Computed values

| Formula | Space group | System | Functional | Remark | Result |
|---|---|---|---|---|---|
| Pd₄GeSe₈ | I4̄m2, no. 119 | neutral germanium-on-selenium antisite defect (3-fold site), 26-atom supercell | optB88-vdW | - | density of states within about 0.4 eV of the Fermi energy 0.480 states/eV per atom |
| Sc₈C₃N | R3̄m, no. 166 | neutral scandium vacancy (next to 2 C and 1 N), 24-atom supercell | r2SCAN+rVV10 | - | density of states within about 0.4 eV of the Fermi energy 0.619 states/eV per atom |
| La3NiCu3 | P-1 | Ag substituting for Cu (next to 2 Cu), 1 in 12 | HSE06 | - | density of states within about 0.4 eV of the Fermi energy 0.570 states/eV per atom |
| YGe₂NbO₈ | I4̄m2, no. 119 | antimony at the germanium position (site 1 of 2), on 1 of 6 sublattice sites | SOGGA | - | calculated HOMO-LUMO energy gap ΔEHL 0.000 eV |
| Ca6PdAu5 | Cmmm | (010) surface, 15.1 Å film | HSE06 | - | calculated band gap 0.00 eV |
| NbVO5 | P21/m | - | r2SCAN | - | conduction-band effective mass 2.10 m_e |
| Ti3FeAl3Si2 | P31m | - | HSEsol | - | density of states within about 0.4 eV of the Fermi energy 0.491 states/eV per atom |
| Mg3FeO4 | Pm-3m | - | LAK | - | calculated band gap 0.00 eV |
| Ta3CN2 | P-6m2 | O substituting for C, 1 in 8 | OFR2 | doubtful: it includes the strain energy of another functional's geometry | substitution energy E_sub -4.01 eV |
| RuCo2CuAl4 | I4/mmm | (100) surface, 7.9 Å film | PBEsol | - | surface energy σ 2.26 J m-2 |
| TiCoPtGa | - | (100)-oriented film, slab thickness of about 10 Å | HSE06 | - | E_vac − EF 4.33 eV |
| MgCu₂ | P6₃/mmc, no. 194 | neutral copper vacancy (site 1 of 2), 36-atom cell, Cu-rich growth conditions | r2SCAN | - | defect formation enthalpy ΔHf 1.02 eV |
| AuAgIn | I4mm | (110) surface, 10.1 Å film | r2SCAN | - | surface energy σ 0.48 J m-2 |
| Ba₄TeI₄ | C2/m, no. 12 | - | PBEsol | - | V/N 44.0 Å³ per atom |
| O1-NiO2 | P-3m1 | - | GW (G0W0@HSE06) | - | calculated maximum bandgap in the neighbourhood of the Fermi energy 2.767 eV; calculated HOMO-LUMO energy gap ΔEHL 2.767 eV |
| KO₂Cl | Cmcm, no. 63 | phosphorus at the oxygen position, 6.25% P-doped | HSE06 | doubtful | calculated maximum bandgap in the neighbourhood of the Fermi energy 2.110 eV |